BaLaFe7 in No. 166; r²SCAN; magnetic moment: 1.9 μB per atom